Computed values

Within r²SCAN, a neutral Si interstitial in La2Ni3ZnSi4 (P-4m2, No. 115) (30-atom cell) is found to have a largest atomic shift in the host crystal of 2.126 Å.

FeCo6Ge (P-6m2) was studied in PBEsol+DMFT, where its largest screened d-shell local moment in the paramagnetic phase equals 1.762 Bohr magnetons and its max. d-shell μ_inst equals 2.391 Bohr magnetons.

La2Au2Ga (P4/mbm, No. 127) was studied in LDA (remark: doubtful: it includes the strain energy of another functional's geometry), where its E_form equals -0.69 eV per atom.

A Mn substitutional on Ni (next to 3 Cr and 9 Ni) in CrNi5 (P-62m, No. 189) (1 in 30) was studied in SevenNet-l3i5 (machine-learned potential), where its energy of substitution equals 0.20 eV.

SnGe3O6 (R3, No. 146) was studied in r2SCAN+rVV10, where its CBM effective mass equals 1.34 m_0.

A two-dimensional crystal of SrMgBiI (R-3m, No. 166) (1 layer) was studied in r2SCAN+D3(BJ), where its IP equals 5.17 eV.

CdSiN2 (Pna21) was studied in HSE06, where its calculated maximum gap around the Fermi energy equals 2.809 eV and its calculated HOMO-LUMO gap equals 2.809 eV.

The (100) face of TiIr2Ga (I4/mmm, No. 139) (6.1 Å film) was studied in HSE06, where its average DOS within approximately ±0.2 eV of the Fermi level equals 0.634 states/eV per atom.

Within HSE06, the (001) surface of Ni3Si4 (C2/m) (9.0 Å film) is found to have an average DOS within approximately ±0.2 eV of the Fermi level of 0.181 states/eV per atom.

Within PET-MAD-S 1.6 (machine-learned potential), Al2B2PSb3 (P1, No. 1) is found to have a volume per atom of 21.3 Å^3/atom.

YPd2Si (P63/mmc, No. 194) was studied in r2SCAN+D3(BJ)-ATM, where its volume per atom equals 17.8 Å^3/atom.

Within AM05, the (110) face of cesium silver iron chloride double perovskite (14.3 Å film) (remark: not the ground state; doubtful: it includes the strain energy of another functional's geometry) is found to have a surface energy per unit area of 0.19 J/m^2.

Within HSE03, the (010) surface of Sc3Mn2PdGe3 (Amm2) (5.6 Å film) (remark: not the ground state) is found to have an average DOS within approximately ±0.2 eV of the Fermi level of 0.490 states/eV per atom, an electron spin polarization in an energy window around EF of 51.94 % and a largest on-site spin moment of 4.148 Bohr magnetons.

Within r²SCAN, a Zr substitutional on Ta in Ta3Cu (Pm-3n, No. 223) (1 in 24) is found to have an energy of substitution of 0.00 eV.

Within LDA, a two-dimensional crystal of Ta2ReS5Se (Cm, No. 8) (1 layer) is found to have an average DOS within approximately ±0.2 eV of the Fermi level of 0.422 states/eV per atom.

The (110) face of HfZr2Ti2N5 (I4mm, No. 107) (6.6 Å film) was studied in HSE06, where its average DOS within approximately ±0.2 eV of the Fermi level equals 0.325 states/eV per atom.

The (001) face of WIr8 (I4/mmm, No. 139) (5.8 Å film) was studied in GGA-PBEsol, where its surface energy per unit area equals 3.59 J/m^2.

A neutral As-on-Al antisite defect in CaAl2As2 (R-3m, No. 166) (65-atom cell, from the pure elements) was studied in r²SCAN, where its energy of formation equals 2.07 eV.

Within N12, Fr3Cu3Sb2 (R-3m, No. 166) is found to have a volume per atom of 35.7 Å^3/atom.

Within optPBE-vdW, a neutral In-on-La antisite defect in La2NiIn10 (I4/mmm, No. 139) (26-atom cell, from the pure elements) (remark: doubtful: it includes the strain energy of another functional's geometry) is found to have an energy of formation of 1.81 eV.

A two-dimensional crystal of NbWMoSe6 (Cm, No. 8) (1 layer) was studied in r2SCAN+D3(BJ), where its electron work function equals 5.47 eV.

The (100) face of Mg6AuGa (I4/mmm, No. 139) (7.4 Å film) was studied in r2SCAN+D3(BJ), where its surface energy per unit area equals 0.85 J/m^2.

A neutral Hg interstitial in Hg2SSe (I-42d, No. 122) (32-atom cell, from the pure elements) was studied in vdW-DF2 (remark: doubtful: it includes the strain energy of another functional's geometry), where its energy of formation equals 2.28 eV.

Within GGA-PBEsol, a Ca substitutional on Sr in strontium lutetium oxide (Cmcm, No. 63) (1 in 4) is found to have a calculated maximum gap around the Fermi energy of 2.849 eV and a calculated HOMO-LUMO gap of 2.849 eV.